DFT results

r2SCANh predicts that Sr16CrGe15O48 [Fm-3m] has a theoretical VBM–CBM gap of 1.7 eV.